- alpha-SnS: r²SCAN+rVV10 Sn 5s electron count per atom (filled states) 1.8, VBM-referenced center of mass of the occupied Sn 5s partial DOS -5.95 eV, Sn 5p electron count per atom (filled states) 1.8, S 3p electron count per atom (filled states) 4.6, VBM-referenced center of mass of the occupied S 3p partial DOS -3.47 eV
- LiCmW2O8 in P-1: r2SCAN meta-GGA m_h* along [111] 1.3 m_0, effective mass of holes in a direction inclined at 10° to [10−1] 15 m_0, effective mass of holes in a direction inclined at 10° to [1−11] 50 m_0
- Pb2MnWO6 in Pnma: r²SCAN+U net magnetic moment μ 0.00 μB/atom
- K2CeAs2O6 in P-3m1: r2SCAN meta-GGA Bader volume averaged over K sites 19.6 Å3, Bader volume averaged over Ce sites 15.9 Å3, Bader volume averaged over As sites 22.2 Å3, Bader volume averaged over O sites 16.8 Å3
- Sr3In2Ga2 in C2/m: r2SCAN meta-GGA Ga 4p electron count per atom (filled states) 2.7, centre of gravity of the occupied Ga 4p states with respect to the Fermi energy -2.13 eV
- Rb2ZnSnSe4 in I-42m: HSE06 hybrid DFT calculated bandgap 2.76 eV
- YRh4Ga6 in P-6m2: r2SCAN meta-GGA ρλ product along the least favorable axis 29.6 ×10⁻¹⁶ Ω m²
- CdGeO3 in C2/c: r2SCAN meta-GGA rate of change of the band gap with pressure 11.8 meV/GPa, calculated derivative of the band gap with respect to ln V -1.20 eV, bulk modulus of elasticity 102 GPa